First-principles data

PBEsol run on Y2AgC (R-3m) finished: orientation-averaged ρλ product = 12.94 10⁻¹⁶ Ω m², ab-plane ρ × λ = 10.77 10⁻¹⁶ Ω m², ρ_0λ along c = 21.73 10⁻¹⁶ Ω m², VRH Poisson's ratio = 0.305, polycrystalline P-wave velocity = 4.560 km/s, transverse sound velocity v_t of the polycrystalline aggregate = 2.414 km/s
r2SCAN run on Y3InO (Pm-3m), on the lattice of Y3AlO finished: λ_ep = 0.368, 300 K electron mean free path = 5.991 nm